{"compound": "Ti₃VO₈", "space_group": "C2/m, No. 12", "method": "PBE", "a-axis lattice constant [Å]": 9.260, "cell parameter along the b axis [Å]": 5.889, "c lattice constant [Å]": 4.628, "D_calc [g/cm^3]": 4.244, "nearest-neighbor distance averaged over all atoms [Å]": 1.943, "∠(a, c) of the conventional cell [degrees]": 90.29}
{"compound": "LiAuO", "space_group": "I4/mmm", "method": "MACE-MPA-0+D3(BJ) (machine-learned potential)", "volume per atom [A^3/atom]": 13.1}
{"compound": "δ-AuSn", "space_group": "P6₃/mmc, No. 194", "system": "+2% uniaxial strain parallel to [11̄00]", "method": "PBEsol", "theoretical Eg [eV]": 0.00, "experiment": "unstrained AuSn (B8_1, P63/mmc): band gap 0 eV (a metal, no gap)"}
{"compound": "Zn2SSe", "space_group": "P3m1", "method": "PBE", "lowest zone-centre optic mode frequency (negative when imaginary) [cm^-1]": 59.33}